monoclinic CdTi4(AsO4)6 (space group P2_1/c) was studied in DFT-r2SCAN, where its magnetization M equals 0.00 μ_B/atom.
the monoclinic Pb8Ti15TcO39N (20-1) surface (space group Cm) was studied in DFT-r2SCAN (remark: may be polar), where its surface energy equals 0.90 J/m^2.
Hf8Zr8C12F9 (space group P-3m1) was studied in DFT-r2SCAN, where its density ρ equals 8.60 g/cm³, its energy above the lowest-energy combination of other phases equals 44 meV per atom, its E_coh per atom equals 7.20 eV per atom and its density of states at the Fermi level equals 0.32 per eV per atom.
Within r2SCAN+rVV10, the (0001) surface of Ba3GaN3 (space group P63/m) is found to have a surface energy of 0.55 J/m^2.